Calculated properties

PdS2 on PtTe2 | r2SCAN+rVV10 with HSE06 band edges | electron barrier from the lower sheet into the upper -0.059 eV
Zr3Si2/CdSe(000-1) interface | r2SCAN with HSE06 band edges (remark: this method failed its lab check) | electron barrier 0.13 eV | hole barrier 1.28 eV